{"compound": "low-density a-InGaZnO4 (ρ = 4.75 g/cm³)", "system": "O atom (bonded to 1 Ga and 2 Zn; 3.84 Å from the defect) at interstitial H (charge -1; as a hydroxyl; nearest metals Zn at 2.4 Å, Zn at 2.4 Å, Zn at 2.5 Å, Zn at 2.5 Å and Ga at 2.6 Å)", "method": "HSE06 on r2SCAN geometries", "remark": "such values missed their lab check; a learned potential made the glass; it may ionize in a larger cell; metals trap two of the electrons, and in HSE06 such forms are almost never as stable as charge +1", "electric quadrupole coupling constant C_Q of the O-17 nucleus [MHz]": 5.13}
{"compound": "α-cristobalite SiO2(101) with 4.9 single silanols per nm²", "system": "Hf atom (in C4H9Cl2HfO; bonded to O and 2 Cl, and to 2 O of the surface) of the adsorbed product of the step O-HfCl3* + tBuOH → O-HfCl2(OtBu)* + HCl (earlier: HfCl4 binds at O-H and loses Cl as HCl), coverage 0.61 per nm²", "method": "HSE06 ΔSCF on r2SCAN+rVV10 geometries", "remark": "its lab check passed, but had no case like this; its calibration, in a metal, may not carry over; the product may have lower forms; less sure for a transition metal in a compound", "EB(Hf 4f7/2) (adsorbate-free surface E_vac = 0, calibrated to one experimental line) [eV]": 22.79}
{"compound": "EtI adsorbed on Ru(0001), with a quarter layer of O in hcp hollows (2×2)", "system": "coverage 0.99 per nm², intact", "method": "rev-vdW-DF2", "shortest I-Ru bond length between adsorbate and surface [Å]": 2.72}
{"compound": "tBuOH adsorbed on amorphous HfO2 with 6.7 OH per nm²", "system": "coverage 0.84 per nm², intact", "method": "r2SCAN+rVV10", "remark": "not checked against measurements; one small patch, and a learned potential made the glass", "Ead (negative values indicate attraction to the surface) [eV]": -1.22}
{"compound": "pristine Si(001)(2×1)", "system": "reaction SnCl2(g) → SnCl2* (addition to dangling bonds; the Sn atom bridges the two sites) at neighbouring atoms of two dimers in one row (bare Si and bare Si), periodic cell with a 2.36 nm² cross section", "method": "r2SCAN+rVV10", "remark": "not checked against measurements; other bonds change too", "product energy relative to the isolated reactants [eV]": -2.36}